At the ωB97M-V//ωB97X-D3(BJ) level, gaseous BPhCl2 (name: dichloro(phenyl)borane) shows a C(2p) character of the hole left by vertical ionisation of 98 % and a hole-orbital RMS radius (vertical ionisation) of 1.8 Å.